| compound | space group | functional | density of states within about 0.4 eV of the Fermi energy [states/eV per atom] |
|---|---|---|---|
| TaNbN2 | P-3m1 | GGA-PBE | 0.193 |